Computed values

| formula | symmetry | theory | calculated band gap [eV] |
|---|---|---|---|
| LaIrF7 | P21/c | HSE06 | 2.24 |
| monoclinic V2CrAs4 | C2/m, No. 12 | r²SCAN | 0.00 |
| cubic Sr2Au6Si | Fm-3m, No. 225 | HSE06 | 0.00 |
| hexagonal SrZnGe | P-6m2, No. 187 | r²SCAN | 0.00 |